Computed values

When AgCr₄NiS₈ in F4̄3m is calculated with DFT-LDA (remark: doubtful: it includes the strain energy of another functional's geometry), the formation energy from the elements is -0.6 eV per atom.